Calculations on YAuSi in P-6m2, no. 187 with r2SCAN yield a net magnetic moment μ of 0.0 μB per atom. With r2SCAN, we obtain for Rb3BaHTe2 in I4mm, no. 107 a net magnetic moment μ of 0.0 μB per atom. With r2SCAN, we obtain for Mg2Ga2H in Amm2, no. 38 a net magnetic moment μ of 0.0 μB per atom. Calculations on Li4Pb7 in Immm, no. 71 with r2SCAN+rVV10 yield a net magnetic moment μ of 0.0 μB per atom. Calculations on ordered Hg0.5Cd0.25Zn0.25Se in I-4, no. 82 with r2SCAN+rVV10 yield a net magnetic moment μ of 0.0 μB per atom. With r2SCAN, we obtain for LuMn2Al in I4/mmm, no. 139 a net magnetic moment μ of 0.0 μB per atom. Calculations on ternary skutterudite Rh2Ge3S3 in R-3 with r2SCAN yield a net magnetic moment μ of 0.0 μB per atom. With r2SCAN+rVV10, we obtain for BaGa2SiS6 in P1, no. 1 a net magnetic moment μ of 0.0 μB per atom. With r2SCAN, we obtain for Tl3Se2 in R-3m, no. 166 a net magnetic moment μ of 0.0 μB per atom. Calculations on Sn2SeBr2 in Pmn21, no. 31 with r2SCAN+rVV10 yield a net magnetic moment μ of 0.0 μB per atom. Calculations on ordered LiBa0.75Ca0.25As in P63/mmc, no. 194 with r2SCAN yield a net magnetic moment μ of 0.0 μB per atom. With r2SCAN, we obtain for Nb6ReRh in Pm-3, no. 200 a net magnetic moment μ of 0.0 μB per atom.